{"compound": "the reaction WF6* + AlH2* → WF5* + AlH2F* on W(110)", "method": "RPBE//rev-vdW-DF2", "remark": "an adsorbed state has a lower form, perhaps behind a barrier; the path may rise further; only an estimate, as no saddle converged", "activation barrier from the separately adsorbed reactants [eV]": 0.49}
{"compound": "the reaction CCCH2O* + O* → CCCHO* + OH* on Ir(100)", "method": "rev-vdW-DF2", "remark": "this method missed its lab check", "activation barrier from the separately adsorbed reactants [eV]": 1.21}
{"compound": "reaction Rh(EtCp)(cod)* + H* → Rh(cod)* + EtCpH* on Rh(111) precovered with 10.2 H per nm²", "system": "1.57 nm² cell, EtCpH: 1-ethylcyclopentadiene, cod: 1,5-cyclooctadiene", "method": "rev-vdW-DF2", "remark": "this method missed its lab check on clean surfaces' barriers; the barrier may be too high, as the path starts above the reactants' lowest state; the path may rise further; a lower path may have been missed; only an estimate, as no saddle converged", "activation barrier from the separately adsorbed reactants [eV]": 1.21}
{"compound": "Al(CH₃)₂ClF* + ZrF₃* → Zr(CH₃)F₃* + Al(CH₃)ClF* on the Al-terminated (110) surface of D0₂₃ ZrAl₃", "method": "RPBE//rev-vdW-DF2", "remark": "the saddle is only one stage's, and another may be higher; the barrier may be too low, as DFT didn't follow the whole path; DFT didn't follow the whole path", "activation barrier from the separately adsorbed reactants [eV]": 1.18}
{"compound": "reaction Ru(EtCp)2* + H* → Ru(EtCp)* + EtCpH* on Al/Ru-terminated RuAl(110)", "system": "EtCpH: 1-ethylcyclopentadiene", "method": "optB88-vdW//rev-vdW-DF2", "remark": "the same calculation in rev-vdW-DF2 missed its lab check; the path may rise further; only an estimate, as no saddle converged", "activation barrier from the separately adsorbed reactants [eV]": 2.02}
{"compound": "elementary reaction TiCl₄(ads) + SiI₃(ads) → TiCl₃(ads) + SiClI₃(ads) on the Si/Ti-terminated (131) surface of C54-TiSi₂ in the a < b < c setting", "method": "optB88-vdW//rev-vdW-DF2", "remark": "the same calculation in rev-vdW-DF2 missed its lab check; the saddle has no imaginary mode on a rigid slab; close to its periodic image, so may depend on the cell's size; a much lower path may exist; a reactant or product has no intact minimum; further bonds break past the saddle", "activation barrier from the separately adsorbed reactants [eV]": 1.45}
{"compound": "the reaction Ru(acac)2(CO)2* + O* → Ru(CH3C(O)CHC(CH2)O)(acac)(CO)2* + OH* on Ru(10-11)", "system": "acac: acetylacetonate", "method": "RPBE//rev-vdW-DF2", "activation barrier from the separately adsorbed reactants [eV]": 1.16}
{"compound": "reaction Mo(CH2CHCH2)Cp(CO)2* + H* → Mo(CH2CHCH2)(CO)2* + CpH* on Mo(321) precovered with 10.8 H per nm²", "system": "1.67 nm² of surface per periodic cell", "method": "rev-vdW-DF2", "remark": "this method missed its lab check on clean surfaces' barriers; an adsorbate's ring lies on the surface, and has nearly left its metal; the barrier may be too high, as the path starts above the reactants' lowest state; a lower path, on which other bonds change too, may exist; the barrier may be too low, as DFT didn't follow the whole path; DFT didn't follow the whole path", "activation barrier from the separately adsorbed reactants [eV]": 1.89}
{"compound": "reaction MoCl₄* + SiI₃* → MoCl₃* + SiClI₃* on Mo/Si-terminated tetragonal MoSi₂(110)", "method": "r2SCAN+rVV10//rev-vdW-DF2", "remark": "the same calculation in rev-vdW-DF2 missed its lab check", "activation barrier from the separately adsorbed reactants [eV]": 1.37}
{"compound": "reaction Hf(N(CH3)2)4(NH)* + H* → Hf(N(CH3)2)3(NH)* + HN(CH3)2* on Hf/N-terminated HfN(100)", "method": "r2SCAN+rVV10//rev-vdW-DF2", "remark": "the same calculation in rev-vdW-DF2 missed its lab check; a much lower path may exist", "activation barrier from the separately adsorbed reactants [eV]": 2.23}
{"compound": "HCl(ads) + O(ads) → OH(ads) + Cl(ads) on Al-terminated Ni₂Al₃(101̄1)", "method": "RPBE//rev-vdW-DF2", "activation barrier from the separately adsorbed reactants [eV]": 0.06}
{"compound": "reaction Sc(acac)3* + H* → Sc(acac)2* + Hacac* on Al/Sc-terminated Al3Sc(111) precovered with 6.9 H per nm²", "system": "2.03 nm² cell, Hacac: acetylacetone (enol), acac: acetylacetonate", "method": "r2SCAN+rVV10//rev-vdW-DF2", "remark": "the same calculation in rev-vdW-DF2 missed its lab check on clean surfaces' barriers; the saddle has no imaginary mode on a rigid slab; the layer rearranges into a higher form than its reference, and a lower one may exist; the search may have missed a lower arrangement of the layer; the barrier may be too low, as DFT didn't follow the whole path; DFT didn't follow the whole path", "activation barrier from the separately adsorbed reactants [eV]": 2.32}
{"compound": "CH₃C(O)CHCHCHCH + O → CH₂C(O)CHCHCHCH + OH reaction with all species adsorbed on Pt(111)", "method": "r2SCAN+rVV10//rev-vdW-DF2", "remark": "the same calculation in rev-vdW-DF2 missed its lab check; the barrier may be too low, as DFT didn't follow the whole path", "activation barrier from the separately adsorbed reactants [eV]": 1.10}